crystal & space group & case & theory & EA [eV] & expt. \\
\hline
theta-Al2O3 & C2/m & (001) surface, 5.5 Å film & PBE+D3(BJ) & 3.68 & Al2O3 (phase not stated): electron affinity = 1.35 eV \\
stannite Cu2CdGeSe4(100) surface & - & 11.5 Å film & PBEsol & 4.88 & - \\
monoclinic YNbO4(010) surface & - & 10.9 Å film & HSE06@PBE & 2.87 & - \\
monoclinic KO3Cl & P21/m & (010) surface, 11.2 Å film & PBEsol & 1.66 & - \\
SnSiO4 & C2221 & (110) surface, 15.3 Å film & HSE06 & 5.29 & - \\
wurtzite BN(10-10) surface & - & 6.6 Å film & PBE & 1.31 & BN (cubic, F-43m): electron affinity = -0.3 eV \\
chalcopyrite CuGaS2(110) surface & I-42d & 7.5 Å film & r2SCAN & 3.69 & - \\
rhombohedral GaTe & R3m & free-standing 2D crystal, 1 layer & PBE+D3(BJ) & 3.79 & - \\
CsI3 & Pnma & (001) surface, 15.7 Å film & PBE & 4.15 & - \\
diamond (C) & - & (110) slab, 6.3 Å film, hydrogen-capped & HSE06 & 0.95 & - \\
CrPS4 & C2/m & sheet, 2 layers & LDA & 5.10 & - \\
In3AsSb2 & P3m1 & (11-20) surface, 9.0 Å film & revPBE & 3.57 & - \\